According to r²SCAN+rVV10//rev-vdW-DF2, SiCl2F(ads) → SiCl2(ads) + F(ads) on tetragonal MoSi2(110) (Mo/Si termination) (remark: not checked against measurements) has a reaction energy for separately adsorbed reactants and products of 0.43 eV.
According to r²SCAN+rVV10, the reaction Si-Si + H2S → Si-SH + H-Si of one molecule with one Si-Si bond in hydrogenated amorphous silicon, with 10% H (modelled as H12Si108) (at one 2.45 Å bond picked for a low product, with the attacked Si bonded to 1 H and 3 Si, and the leaving Si to 4 Si at angles of 109°, 119° and 122° to the bond) (remark: this method missed its lab check on reaction energies; a learned potential made the glass; some cells of the glass have a lower form; includes a settling of the glass itself) has a net reaction energy E_rxn (reference: molecule in vacuum and empty glass matrix, negative values favorable) of -1.95 eV.
According to HSE06-D3(BJ)//r²SCAN+rVV10, the reaction Si2H6(g) → SiH3* + SiH3* (dissociative adsorption; SiH3 goes to the Al adatom and SiH3 to the Al rest atom) at an adatom and the nearest rest atom (bare Al and bare Al) on 2×2 Al-adatom reconstruction of clean AlN(0001) (1.00 nm² surface cell) (remark: not checked against measurements; one fragment hasn't reached its own site; other bonds change too; the product isn't quite the equation's) has a reaction energy ΔE (separated reactants → product) of -2.07 eV.
According to RPBE//rev-vdW-DF2, the surface reaction MoCl5* + SiH3* ⟶ MoCl4* + SiH3Cl* on the Si-terminated Mo5Si3(110) slab (remark: this method puts whole depositions too far uphill; a bond is so stretched that an adsorbate may be little more than its pieces) has a reaction energy for separately adsorbed reactants and products of -0.45 eV.
According to optB88-vdW//rev-vdW-DF2, dissociation of adsorbed SiH3CH3 into adsorbed CH3 and SiH3 on the Si-terminated (111) surface of C54 TiSi2 carrying 5.9 I atoms per nm² (1.36 nm² surface supercell) (remark: not checked against measurements; the surface itself rearranges; the layer has a lower arrangement that the search missed) has a reaction energy for separately adsorbed reactants and products of 0.29 eV.
At the rev-vdW-DF2//r²SCAN+rVV10 level, the reaction Cl* + H* → HCl(g) (recombinative desorption) at two top atoms that face each other across a trough (Ga-Cl and N-H) on otherwise bare GaN(10-10) (surface cell area 1.32 nm²) (remark: not checked against measurements) shows an energy of reaction to the separated products of 2.62 eV.
According to r²SCAN+rVV10//rev-vdW-DF2, WCl* decomposition into W* and Cl* on the Si-terminated (112) surface of the tetragonal polymorph of WSi2 precovered with 12.1 Si atoms per nm² (1.24 nm² surface supercell) (remark: this method puts whole depositions too far uphill; the surface itself rearranges; the layer rearranges into a higher form than its reference, and a lower one may exist) has a reaction energy for separately adsorbed reactants and products of -0.40 eV.
At the r²SCAN+rVV10//rev-vdW-DF2 level, the reaction Al(CH2CHCH2)I2* → AlI2* + CH2CHCH2* on Al-terminated Ni2Al3(10-11) (remark: this method puts whole depositions too far uphill) shows a reaction energy for separately adsorbed reactants and products of 0.02 eV.